Simulation summary

formula	space group	method	ħω_p [eV]	r.m.s. Fermi speed [×10⁵ m/s]	ρ0λ product [×10⁻¹⁶ Ω m²]	minimum plasma energy ħω_p [eV]	highest plasma frequency ωp in any direction [eV]	resistivity × MFP along the best axis [×10⁻¹⁶ Ω m²]
DyNiGe₂	No. 63	DFT (r2SCAN)	4.56	5.89	15.2	3.54	5.07	12.8